DFT results

crystal, symmetry, method, remark, result
Lu2Ba3S6, I4/mmm, r²SCAN+D3(BJ), -, mean atomic volume 29 Å³ per atom
Ga5InP5Sb, P3m1, r2SCAN meta-GGA, without LO-TO splitting, ω_max(Γ) 378 cm⁻¹